First-principles data

CrFeCoPb (F-43m) / DFT-r2SCAN (remark: doubtful) / lowest zone-center optical phonon frequency (negative if imaginary): -34.24 cm⁻¹